CoTh2Br2 [C2/m]
functional: r²SCAN+rVV10
intensity reflection coefficient at 450 nm: 33 %
intensity reflection coefficient at 550 nm: 34 %
intensity reflection coefficient at 633 nm: 29 %
intensity reflection coefficient at 650 nm: 28 %

VFeNiGa [I-4m2]
functional: r2SCAN meta-GGA
intensity reflection coefficient at 450 nm: 59 %
intensity reflection coefficient at 550 nm: 56 %
intensity reflection coefficient at 633 nm: 56 %
intensity reflection coefficient at 650 nm: 56 %

TaNi₅Zn₂ [No. 139]
functional: r2SCAN meta-GGA
intensity reflection coefficient at 450 nm: 60 %
intensity reflection coefficient at 550 nm: 67 %
intensity reflection coefficient at 633 nm: 63 %
intensity reflection coefficient at 650 nm: 61 %

Sc4NiRu2 [R-3m]
functional: r2SCAN meta-GGA
intensity reflection coefficient at 450 nm: 44 %
intensity reflection coefficient at 550 nm: 49 %
intensity reflection coefficient at 633 nm: 52 %
intensity reflection coefficient at 650 nm: 54 %

La₆AsSe₃S₂ [No. 12]
functional: r²SCAN+rVV10
intensity reflection coefficient at 450 nm: 20 %
intensity reflection coefficient at 550 nm: 13 %
intensity reflection coefficient at 633 nm: 18 %
intensity reflection coefficient at 650 nm: 26 %

Ca₂Rh₂InSn₃ [No. 8]
functional: r2SCAN meta-GGA
intensity reflection coefficient at 450 nm: 42 %
intensity reflection coefficient at 550 nm: 46 %
intensity reflection coefficient at 633 nm: 45 %
intensity reflection coefficient at 650 nm: 46 %

ScZrIr₂Ga₄ [No. 38]
functional: r2SCAN meta-GGA
intensity reflection coefficient at 450 nm: 48 %
intensity reflection coefficient at 550 nm: 48 %
intensity reflection coefficient at 633 nm: 56 %
intensity reflection coefficient at 650 nm: 57 %

HfGe [Fm-3m]
functional: r2SCAN meta-GGA
intensity reflection coefficient at 450 nm: 47 %
intensity reflection coefficient at 550 nm: 47 %
intensity reflection coefficient at 633 nm: 49 %
intensity reflection coefficient at 650 nm: 49 %

SrZn₂Ga₂ [No. 139]
functional: r2SCAN meta-GGA
intensity reflection coefficient at 450 nm: 53 %
intensity reflection coefficient at 550 nm: 52 %
intensity reflection coefficient at 633 nm: 40 %
intensity reflection coefficient at 650 nm: 41 %

Y2GaSe [R-3m]
functional: r2SCAN meta-GGA
intensity reflection coefficient at 450 nm: 31 %
intensity reflection coefficient at 550 nm: 41 %
intensity reflection coefficient at 633 nm: 50 %
intensity reflection coefficient at 650 nm: 51 %

Ba₂RhCuN [No. 123]
functional: r²SCAN+rVV10
intensity reflection coefficient at 450 nm: 48 %
intensity reflection coefficient at 550 nm: 47 %
intensity reflection coefficient at 633 nm: 48 %
intensity reflection coefficient at 650 nm: 48 %

Ca₃Ni₄Si₄ [No. 217]
functional: r2SCAN meta-GGA
intensity reflection coefficient at 450 nm: 39 %
intensity reflection coefficient at 550 nm: 54 %
intensity reflection coefficient at 633 nm: 56 %
intensity reflection coefficient at 650 nm: 56 %

Hf₄BiAsP₂ [No. 187]
functional: r2SCAN meta-GGA
intensity reflection coefficient at 450 nm: 45 %
intensity reflection coefficient at 550 nm: 46 %
intensity reflection coefficient at 633 nm: 47 %
intensity reflection coefficient at 650 nm: 48 %

L12 U₃Si
functional: r2SCAN meta-GGA
intensity reflection coefficient at 450 nm: 59 %
intensity reflection coefficient at 550 nm: 64 %
intensity reflection coefficient at 633 nm: 69 %
intensity reflection coefficient at 650 nm: 69 %

Rh₆Zn₅Al [No. 65]
functional: r2SCAN meta-GGA
intensity reflection coefficient at 450 nm: 50 %
intensity reflection coefficient at 550 nm: 47 %
intensity reflection coefficient at 633 nm: 46 %
intensity reflection coefficient at 650 nm: 46 %

Th₂FeB₁₀ [No. 55]
functional: r2SCAN meta-GGA
intensity reflection coefficient at 450 nm: 38 %
intensity reflection coefficient at 550 nm: 40 %
intensity reflection coefficient at 633 nm: 38 %
intensity reflection coefficient at 650 nm: 38 %

Ca4PtCu3 [Pmm2]
functional: r2SCAN meta-GGA
intensity reflection coefficient at 450 nm: 49 %
intensity reflection coefficient at 550 nm: 58 %
intensity reflection coefficient at 633 nm: 57 %
intensity reflection coefficient at 650 nm: 56 %

NbPd₆Bi [No. 123]
functional: r2SCAN meta-GGA
intensity reflection coefficient at 450 nm: 57 %
intensity reflection coefficient at 550 nm: 61 %
intensity reflection coefficient at 633 nm: 59 %
intensity reflection coefficient at 650 nm: 59 %

SrPdPtSi2 [I-4m2]
functional: r2SCAN meta-GGA
intensity reflection coefficient at 450 nm: 28 %
intensity reflection coefficient at 550 nm: 54 %
intensity reflection coefficient at 633 nm: 62 %
intensity reflection coefficient at 650 nm: 61 %

Mg8Zn2Ga3 [Cmmm]
functional: r2SCAN meta-GGA
intensity reflection coefficient at 450 nm: 72 %
intensity reflection coefficient at 550 nm: 69 %
intensity reflection coefficient at 633 nm: 72 %
intensity reflection coefficient at 650 nm: 72 %

Th₄OsRhTe₂ [No. 10]
functional: r²SCAN+rVV10
intensity reflection coefficient at 450 nm: 45 %
intensity reflection coefficient at 550 nm: 40 %
intensity reflection coefficient at 633 nm: 43 %
intensity reflection coefficient at 650 nm: 43 %

Pd₅CuAg₂ [No. 139]
functional: r2SCAN meta-GGA
intensity reflection coefficient at 450 nm: 54 %
intensity reflection coefficient at 550 nm: 61 %
intensity reflection coefficient at 633 nm: 65 %
intensity reflection coefficient at 650 nm: 66 %

CaAg₆Zn₆ [No. 71]
functional: r2SCAN meta-GGA
intensity reflection coefficient at 450 nm: 72 %
intensity reflection coefficient at 550 nm: 78 %
intensity reflection coefficient at 633 nm: 81 %
intensity reflection coefficient at 650 nm: 82 %

Y₆Mg₅Bi [No. 71]
functional: r2SCAN meta-GGA
intensity reflection coefficient at 450 nm: 54 %
intensity reflection coefficient at 550 nm: 54 %
intensity reflection coefficient at 633 nm: 57 %
intensity reflection coefficient at 650 nm: 58 %